Relaxed structures from a DFT study of interstitial O near the interface of SiO2 on the polar faces of Al0.25Ga0.75N

They can include metastable forms and reference structures, such as a clean host or a free molecule. Learned potentials proposed many of the starting structures, and made any amorphous part.

A periodic cell (Al40Ga118H12N150O147Si66), relaxed in HSE06:
533
Lattice="11.0371 11.4701 0 -11.9201 11.4701 0 0.8757 -0.6175 24.9292" pbc="T T T"
N -2.982 7.179 0.488
N 2.299 8.836 0.455
N -3.428 18.647 0.493
N 1.854 20.306 0.457
N -6.863 11.067 0.592
N 4.624 11.061 0.602
N -2.076 4.156 0.695
N 3.294 5.714 0.733
N 0.162 6.443 0.719
N -6.055 7.933 0.703
N 5.419 7.929 0.699
N -2.519 15.626 0.696
N 2.85 17.183 0.737
N -0.282 17.911 0.724
N -5.683 16.359 0.75
N 5.798 16.363 0.757
N -1.109 1.132 0.938
N 1.034 3.391 0.858
N -0.724 9.564 0.852
N -3.7 10.324 0.852
N 7.783 10.316 0.856
N -10.033 11.884 0.859
N 1.44 11.881 0.88
N -1.55 12.605 0.941
N -4.699 13.373 0.875
N 6.783 13.372 0.882
N 0.592 14.861 0.864
N -1.161 21.035 0.852
N -7.787 14.159 0.953
N 3.692 14.164 0.969
Ga -1.184 7.712 1.238
Ga -7.386 9.302 1.219
Ga 4.092 9.297 1.225
Ga -1.627 19.183 1.239
Ga -0.324 4.696 1.348
Ga -3.449 5.409 1.254
Ga 1.921 7.031 1.276
Ga -4.258 8.512 1.31
Ga 7.218 8.508 1.314
Al -10.424 10.067 1.29
Al 1.053 10.062 1.288
Ga -8.177 12.317 1.325
Ga 3.304 12.316 1.323
Ga -3.895 16.876 1.255
Ga 1.477 18.5 1.278
Ga -2.466 2.392 1.414
Ga 2.788 3.969 1.432
Al 5.019 6.169 1.383
Al -1.995 10.855 1.439
Al 9.486 10.853 1.44
Ga -5.134 11.555 1.354
Ga 6.352 11.552 1.36
Ga -2.911 13.863 1.414
Ga 2.345 15.441 1.44
Ga -0.768 16.165 1.351
Al 4.576 17.643 1.385
Al 0.593 1.651 1.457
Al 0.15 13.123 1.467
Ga -6.015 14.639 1.505
Ga 5.468 14.64 1.511
N -3.442 5.451 3.243
N -1.203 7.721 3.216
N -7.373 9.23 3.222
N 4.107 9.227 3.227
N 1.104 9.982 3.205
N -3.886 16.921 3.245
N -1.647 19.192 3.218
N 0.662 21.456 3.205
N 0.629 1.643 3.322
N -0.307 4.69 3.292
N 5.007 6.218 3.284
N 1.974 7.013 3.262
N -4.318 8.485 3.258
N 7.159 8.483 3.262
N -2.035 10.795 3.312
N 9.445 10.794 3.314
N -5.148 11.56 3.304
N 6.334 11.558 3.309
N -8.194 12.327 3.293
N 3.287 12.325 3.294
N 0.186 13.115 3.329
N -0.752 16.161 3.294
N 4.565 17.69 3.284
N 1.53 18.485 3.263
N 2.809 3.997 3.365
N -2.948 13.877 3.356
N 8.534 13.876 3.356
N -6.012 14.676 3.416
N 5.469 14.676 3.421
N 2.366 15.469 3.371
Ga 1.032 3.436 3.948
Ga -2.086 4.211 3.926
Al 3.263 5.749 3.913
Ga 0.166 6.482 3.876
Ga -2.965 7.223 3.893
Al -6.055 7.99 3.864
Al 5.424 7.988 3.869
Al 2.386 8.759 3.886
Ga -0.696 9.501 3.86
Ga -3.82 10.276 3.913
Ga 7.661 10.273 3.918
Ga -6.906 11.021 3.921
Ga 4.575 11.019 3.921
Ga -9.97 11.799 3.881
Ga 1.51 11.798 3.878
Ga -1.597 12.595 3.928
Ga 9.885 12.594 3.928
Ga -2.531 15.682 3.929
Al -5.6 16.446 3.925
Al 5.88 16.448 3.921
Al 2.82 17.222 3.913
Ga -0.278 17.954 3.878
Ga -3.407 18.692 3.898
Al 1.943 20.231 3.885
Ga -1.138 20.971 3.864
Ga -4.712 13.344 3.971
Ga 6.77 13.343 3.971
Ga -7.798 14.127 3.952
Ga 3.682 14.126 3.95
Ga 0.588 14.908 3.95
N 3.236 5.755 5.816
N 0.189 6.452 5.85
N -2.954 7.247 5.844
N -6.063 8.028 5.775
N 5.418 8.025 5.781
N 2.407 8.739 5.813
N -0.701 9.513 5.808
N -9.98 11.811 5.826
N 1.499 11.811 5.823
N -5.594 16.444 5.821
N 5.886 16.445 5.816
N 2.793 17.228 5.814
N 1.964 20.211 5.812
N -1.143 20.983 5.812
N 0.999 3.443 5.879
N -2.034 4.215 5.872
N -3.856 10.311 5.87
N 7.626 10.308 5.875
N -6.881 11.01 5.885
N 4.601 11.008 5.886
N -1.601 12.585 5.862
N 9.881 12.582 5.864
N -4.729 13.312 5.905
N 6.753 13.309 5.906
N -7.805 14.12 5.89
N 3.675 14.12 5.888
N 0.554 14.916 5.88
N -2.48 15.686 5.875
N -0.255 17.924 5.852
N -3.396 18.716 5.851
Al 1.931 6.982 6.421
Ga -1.173 7.743 6.45
Al -7.335 9.255 6.447
Al 4.146 9.254 6.45
Ga 1.059 10.032 6.449
Ga -2.046 10.783 6.437
Ga 9.434 10.781 6.446
Al 1.487 18.454 6.42
Ga 0.619 1.623 6.472
Ga 2.783 3.959 6.46
Al -0.292 4.696 6.45
Ga -3.397 5.464 6.511
Ga 5.013 6.248 6.504
Ga -4.303 8.508 6.488
Ga 7.177 8.507 6.498
Al -5.155 11.559 6.481
Al 6.327 11.556 6.482
Ga -8.22 12.313 6.481
Ga 3.26 12.311 6.475
Ga 0.176 13.094 6.466
Ga -2.939 13.869 6.456
Ga 8.544 13.867 6.454
Ga -6.024 14.659 6.492
Ga 5.458 14.658 6.485
Ga 2.341 15.43 6.452
Al -0.737 16.169 6.452
Ga -3.842 16.935 6.52
Ga 4.572 17.719 6.496
Ga -1.616 19.215 6.46
Ga 0.616 21.503 6.454
N -0.29 4.666 8.334
N 1.935 6.961 8.325
N -0.737 16.14 8.335
N 1.49 18.433 8.324
N 0.653 1.578 8.416
N 2.816 3.918 8.396
N -1.199 7.768 8.394
N -7.298 9.232 8.36
N 4.183 9.23 8.363
N -10.41 10.094 8.42
N 1.07 10.094 8.416
N -2.038 10.77 8.372
N 9.442 10.767 8.383
N -5.16 11.58 8.376
N 6.323 11.576 8.378
N -8.246 12.357 8.436
N 3.235 12.355 8.428
N 0.21 13.05 8.409
N -2.943 13.856 8.375
N 8.54 13.853 8.373
N -6.055 14.699 8.448
N 5.428 14.698 8.439
N 2.371 15.39 8.386
N -1.642 19.241 8.408
N -3.44 5.44 8.461
N 5.063 6.246 8.5
N -4.342 8.48 8.452
N 7.137 8.481 8.463
N -3.887 16.914 8.473
N 4.623 17.716 8.489
Ga 0.121 6.462 8.93
Ga 2.388 8.761 8.909
Al 3.678 14.147 8.932
Ga -0.322 17.933 8.937
Ga 1.943 20.232 8.909
Ga 1.037 3.391 9.035
Ga -2.058 4.164 9.01
Ga 3.281 5.683 9.034
Ga -3.819 10.283 8.983
Ga 7.662 10.282 8.998
Ga -6.917 11.041 9.02
Ga 4.566 11.04 9.02
Al -9.961 11.84 9.045
Al 1.518 11.843 9.03
Ga -1.608 12.573 8.963
Ga 9.872 12.571 8.97
Ga -4.713 13.382 9.022
Ga 6.771 13.378 9.016
Al -7.8 14.146 8.952
Ga 0.593 14.865 9.027
Ga -2.504 15.637 9.015
Ga 2.839 17.155 9.021
Ga -2.961 7.235 9.089
Al -6.053 8.007 9.14
Ga -0.705 9.535 9.053
Al -5.601 16.42 9.146
Al 5.883 16.421 9.129
Ga -3.405 18.709 9.106
Ga -1.141 21.007 9.074
Al 5.427 8.007 9.153
N 2.363 8.692 10.85
N -7.828 14.189 10.792
N 3.647 14.194 10.769
N 1.923 20.158 10.846
N -2.038 4.102 10.92
N 0.159 6.488 10.851
N -3.78 10.29 10.896
N 7.7 10.29 10.915
N -1.615 12.588 10.866
N 9.864 12.585 10.873
N -2.486 15.576 10.925
N -0.282 17.956 10.862
N 0.999 3.31 10.98
N 3.204 5.724 11.019
N -2.937 7.232 11.026
N -0.658 9.576 11.049
N -6.945 11.019 11.009
N 4.536 11.021 11.004
N -9.926 11.855 10.997
N 1.553 11.859 10.983
N -4.666 13.384 10.973
N 6.818 13.383 10.966
N 0.553 14.785 10.97
N 2.767 17.193 11.002
N -3.383 18.708 11.048
N -6.131 8.075 11.132
N 5.349 8.076 11.144
N -5.611 16.396 11.114
N 5.879 16.399 11.091
N -1.09 21.048 11.073
Al 1.877 6.955 11.17
Al 1.44 18.423 11.163
Al 0.553 1.541 11.55
Ga -0.276 4.673 11.513
Ga 1.163 10.051 11.503
Ga -2.044 10.832 11.52
Ga 9.437 10.832 11.539
Ga -5.123 11.576 11.5
Ga 6.356 11.58 11.511
Ga -8.117 12.461 11.505
Ga 3.366 12.466 11.482
Al 0.113 13.018 11.538
Al -2.895 13.839 11.542
Al 8.586 13.838 11.543
Ga -0.723 16.142 11.52
Ga -4.252 8.535 11.647
Al -7.531 9.331 11.648
Ga -10.3 10.047 11.558
Ga -6.101 14.54 11.6
Ga 5.383 14.549 11.566
Ga 2.31 15.363 11.637
Ga 2.751 3.892 11.658
Ga -3.31 5.402 11.656
Ga -1.146 7.736 11.722
Ga 7.224 8.542 11.683
Al 3.951 9.334 11.667
Ga -3.76 16.872 11.666
Ga -1.585 19.206 11.737
Ga 4.97 6.219 11.812
Ga 4.534 17.683 11.787
O 4.636 13.456 13.02
O -8.782 9.729 13.104
O 2.779 9.693 13.125
O -6.857 13.43 13.066
O 0.244 0.966 13.169
H 2.814 3.78 13.183
O -0.085 5.154 13.246
H -0.933 7.857 13.239
O -0.182 12.454 13.162
O -2.598 13.607 13.232
O 8.879 13.614 13.236
H 2.36 15.261 13.161
O -4.955 11.382 13.266
O 6.495 11.39 13.28
O -0.559 16.603 13.26
H -1.376 19.316 13.256
O -2.769 5.243 13.371
O -3.893 8.905 13.403
O 7.546 8.923 13.447
O -3.243 16.699 13.384
O 4.943 6.085 13.644
O 4.525 17.505 13.613
O -2.356 11.043 13.667
O 9.093 11.053 13.704
Si -1.602 12.563 13.928
Si 9.864 12.565 13.943
Si -3.926 10.396 13.98
Si 7.514 10.417 14.027
Si -1.381 5.235 14.184
Si -1.856 16.69 14.196
Si 4.759 13.731 14.632
O 2.794 19.129 14.614
O 3.21 7.665 14.746
Si -8.461 9.247 14.673
Si 3.036 9.26 14.712
Si -6.718 13.671 14.69
O -5.559 14.827 14.827
O 5.926 14.879 14.777
O -7.041 9.964 14.89
Si 3.682 17.806 14.95
Si 4.122 6.343 15.007
O 4.442 9.972 14.995
O 3.279 14.157 15.129
O -1.276 4.006 15.221
O -1.386 6.55 15.166
O -8.18 14.111 15.228
O -1.761 15.462 15.237
O 2.558 16.666 15.245
O -1.855 18.004 15.178
O 3.038 5.162 15.294
O -0.846 1.46 15.48
O -4.475 10.442 15.504
O 5.161 12.465 15.535
O -1.294 12.916 15.471
O 6.963 10.501 15.555
O -6.308 12.385 15.582
O 1.18 3.202 15.748
O 0.707 14.684 15.704
O -9.563 9.537 15.821
O 1.88 9.625 15.789
Si -6.029 10.814 15.819
Si 2.245 15.186 15.822
Si 2.718 3.695 15.9
O -3.73 5.595 15.881
Si 5.414 10.912 15.874
O -4.191 17.043 15.908
Si -0.397 2.942 16.022
Si -0.86 14.401 16.017
Si -4.825 15.532 16.1
Si 6.673 15.551 16.058
O -6.442 6.578 16.309
Si -2.531 6.668 16.28
Si -2.992 18.12 16.302
O 5.04 6.572 16.364
O -2.817 8.269 16.522
O 8.648 8.249 16.557
O -0.575 9.737 16.621
O -0.982 21.097 16.636
O 7.696 14.496 16.724
O -3.796 14.482 16.763
Si 0.957 9.49 17.128
O 5.483 15.748 17.142
O -6.015 15.735 17.181
Si 0.545 20.858 17.164
Si -2.001 9.415 17.341
O -6.381 10.301 17.308
Si 9.501 9.378 17.367
O 4.978 10.612 17.389
O 2.55 15.212 17.386
O 2.986 3.761 17.477
O -0.867 3.047 17.58
O -2.888 10.746 17.636
O -1.314 14.484 17.584
Si 5.134 17.244 17.646
Si 5.566 5.758 17.697
O -2.026 6.174 17.736
O 8.637 10.726 17.652
O -2.476 17.621 17.754
O 1.039 8.047 17.893
O 0.663 19.405 17.928
Si -2.424 2.969 18.069
Si -2.867 14.429 18.094
O -10.038 10.551 18.21
O 1.429 10.627 18.202
O -4.576 6.288 18.478
O 6.899 6.263 18.518
Si 2.689 16.063 18.728
O 3.92 17.12 18.692
Si 3.046 4.698 18.772
O 4.361 5.648 18.761
O 1.755 5.654 18.812
O -1.576 8.946 18.836
O -7.501 13.077 18.809
Si -3.068 5.782 18.912
Si -6.411 10.633 18.878
O -3.095 13.056 18.893
O 8.405 13.062 18.858
O 1.357 16.962 18.93
Si -3.51 17.236 18.94
O -1.978 20.393 18.861
Si 4.993 11.008 18.952
Si -3.447 11.5 18.974
Si 8.082 11.497 18.989
O -2.916 4.17 19.058
O -3.34 15.627 19.092
Si 1.334 7.149 19.227
O -5.018 11.319 19.207
O -7.629 11.69 19.184
O 4.117 12.363 19.163
O 6.525 11.324 19.274
Si 0.917 18.483 19.266
Si 1.265 11.134 19.745
O -6.871 9.362 19.776
O 4.468 9.713 19.795
Si -10.1 11.086 19.755
O 3.001 14.912 19.805
O 2.117 1.19 20.026
O 3.11 3.656 20.001
O 2.578 7.835 19.991
O 1.7 12.674 19.963
Si 3.188 13.336 20.089
Si -8.447 13.561 20.108
O 2.135 19.162 20.07
O 0.074 6.927 20.241
Si 10.06 9.844 20.201
Si -1.497 9.861 20.18
O 11.345 10.798 20.245
O -0.26 10.887 20.184
O -0.378 18.301 20.244
O -2.592 6.513 20.268
O -2.788 10.805 20.277
O 8.803 10.839 20.28
O -3.042 17.974 20.292
Si -8.15 8.96 20.717
Si 3.269 9.108 20.706
O -9.171 10.204 20.736
O 2.165 10.284 20.779
Si -1.312 7.142 21.039
Si -1.746 18.581 21.051
O -1.441 8.734 21.313
O -1.845 20.173 21.327
O -7.541 13.417 21.429
O 3.912 13.384 21.526
O -6.162 11.216 22.085
O 5.343 11.223 22.113
O 3.627 8.648 22.227
O -7.824 8.575 22.26
O -1.394 6.471 22.543
Si -6.687 12.653 22.549
Si 4.81 12.639 22.616
O -1.838 17.921 22.56
O 5.355 4.203 23.242
O -5.332 8.646 23.192
O 6.135 8.637 23.181
O 4.91 15.654 23.248
O -0.007 4.297 23.297
O 1.558 7.314 23.264
O -5.484 13.416 23.334
O -0.442 15.759 23.302
O 1.091 18.796 23.285
O -1.27 1.925 23.392
O -2.697 4.108 23.4
O 2.759 4.701 23.365
O -4.076 6.263 23.407
O 7.393 6.257 23.409
O -1.707 13.394 23.391
O 6.007 13.41 23.394
O -3.139 15.573 23.4
O 2.32 16.188 23.358
O 1.539 0.873 23.516
Ga -5.468 10.392 23.523
Ga 6.023 10.376 23.541
O 1.111 12.343 23.522
O 4.673 6.616 23.56
O -2.744 8.335 23.575
O 8.728 8.328 23.575
Si 2.707 8.377 23.555
O 10.338 10.343 23.646
O -1.146 10.354 23.643
O -3.721 10.909 23.581
O 7.766 10.903 23.59
O 4.255 18.072 23.57
Si 2.257 19.842 23.568
Ga 1.2 5.573 23.694
Si -2.52 6.75 23.676
O -9.426 9.876 23.651
O 2.029 9.866 23.681
O -7.814 12.183 23.695
Ga -4.902 15.181 23.723
Ga 6.58 15.19 23.738
Ga 0.754 17.046 23.697
Si -2.97 18.212 23.681
Si -1.268 3.467 23.808
O 3.69 12.136 23.755
Si -1.708 14.936 23.808
Ga -0.204 0.589 23.885
Si 4.207 5.08 23.863
Si -5.321 7.241 23.857
Si 6.147 7.236 23.853
Ga -0.635 12.065 23.89
Si 3.771 16.545 23.866
Si 8.866 9.85 24.016
Si -2.619 9.86 24.012
Si -9.192 11.427 24.028
Si 2.285 11.416 24.052
H 1.939 2.757 24.764
H 0.097 9.044 24.762
H -3.856 12.725 24.78
H 7.618 12.726 24.788
H 1.496 14.225 24.769
H -0.341 20.513 24.762
H -6.827 13.57 24.868
H 4.661 13.585 24.886
